{"formula": "LiZn", "sg": "R-3m", "xc": "DFT (PBEsol)", "density of electronic states g(E) within roughly 0.2 eV on either side of the Fermi level [states/eV per atom]": 0.333, "avg. Fermi velocity vF [10⁵ m/s]": 9.713}
{"formula": "wurtzite MgTe", "sg": "#186", "xc": "GW (G0W0 from LDA)", "computed lowest direct band-gap energy E_dir [eV]": 3.424, "experimental value": "band gap 3.49 eV (β, wurtzite, direct)"}